According to HSE06, Cu3PO4 (P-3m1) has an electronic permittivity of 3.94, a refractive index of 1.98, a birefringence of 0.018, a reflectance below the gap of 0.109 and an electronic polarisability of 10.7 Å³ per formula unit. At the r2SCAN level, K2ThF6 (P-62m) shows an electronic permittivity of 2.26, an ionic permittivity of 5.78, a refractive index of 1.50, a birefringence of 0.036, a reflectance below the gap of 0.040 and an electronic polarisability of 10.0 Å³ per formula unit. When K2ThF6 (phase not stated) is measured, the refractive index is 1.488 (at 589 nm, middle principal value). According to r²SCAN and r²SCAN+rVV10, V2O5 (Pnma) has an electronic permittivity of 4.86, an ionic permittivity of 9.94, a refractive index of 2.20, a birefringence of 0.421, a reflectance below the gap of 0.141 and an electronic polarisability of 11.6 Å³ per formula unit. Measurements on V2O5 (Pmmn) find an electronic permittivity of 4 and a refractive index of 2.42. At the HSE06 level, tokyoite (Ba2MnV2O8(OH)) shows an electronic permittivity of 3.72, a refractive index of 1.93, a birefringence of 0.089, a reflectance below the gap of 0.100 and an electronic polarisability of 23.3 Å³ per formula unit. At the HSE06 level, KNa2BO3 (Pmmn) shows an electronic permittivity of 2.33, a refractive index of 1.53, a birefringence of 0.061, a reflectance below the gap of 0.043 and an electronic polarisability of 6.78 Å³ per formula unit. According to HSE06, Zn(NH3)CO3 (Pna21) has an electronic permittivity of 2.37, a refractive index of 1.54, a birefringence of 0.082, a reflectance below the gap of 0.045 and an electronic polarisability of 6.83 Å³ per formula unit. At the r2SCAN level, Zn2WMoN4 (P-6m2) shows an electronic permittivity of 12.7, an ionic permittivity of 17.3, a refractive index of 3.57, a birefringence of 0.813, a reflectance below the gap of 0.316 and an electronic polarisability of 14.9 Å³ per formula unit. At the r²SCAN and r²SCAN+rVV10 level, Sb2Si3O9 (P63/m) shows an electronic permittivity of 3.23, an ionic permittivity of 4.32, a refractive index of 1.80, a birefringence of 0.073, a reflectance below the gap of 0.081 and an electronic polarisability of 19.1 Å³ per formula unit.